At the PET-OMat-S (machine-learned potential) level, TaNbZn2 (P4/mmm) shows a volume of 16.2 Å³ per atom.
At the PBEsol level, ordered MnS₀.₂Se₀.₆Te₀.₂ (R3m) (remark: not the ground state) shows a formation energy of -0.12 eV per atom.